Simulation summary

- monoclinic RbPBr6 (C2/m, #12): LDA (remark: doubtful: it relaxed to a cell whose proportions differ from the given one's by over 8%) enthalpy of formation -0.93 eV atom⁻¹
- tetragonal SnSiP2 (I-42d, #122): r2SCAN enthalpy of formation 0.06 eV atom⁻¹